Compound  Case  Method  Remark  Result
the reaction CH3CHC* → CH2CHC* + H* on Si-terminated C54-TiSi2(111)  -  optB88-vdW//rev-vdW-DF2  the same calculation in rev-vdW-DF2 missed its lab check  activation energy from the adsorbed reactant 1.34 eV
gaseous RhOBr⁺  quartet, cation of: bromooxorhodium  r2SCAN-D4//ωB97X-D3(BJ)  the doublet is spin-contaminated, so the true gap may differ much; a ground state's spin is unsure  electronic energy of the doublet relative to the quartet 0.14 eV
glassy AlOF  reaction Al* + 3 F* + 2 SiBr4(g) → Al vacancy + AlFBr2(g) + 2 SiFBr3(g) at a top Al atom (originally bonded to 4 F and 2 O), in a rebuilt form of the surface, 1.39 nm² cell  HSE06-D3(BJ)//r2SCAN+rVV10  r2SCAN+rVV10 missed its lab check on which materials etch; one site of one small amorphous model  overall reaction energy per atom removed 4.74 eV
gas-phase reaction Zn(NMe2)(OH) → Zn(NMe2) + OH  -  ωB97M-V//PBE0-D3(BJ)  not checked against measurements  bond dissociation enthalpy (BDE) at 298 K 418.6 kJ/mol; free energy change ΔG for the reaction at 298 K, 1 bar 375 kJ/mol; free energy change ΔG for the reaction at 500 K, 1 bar 344 kJ/mol; free energy change ΔG for the reaction at 700 K, 1 bar 313 kJ/mol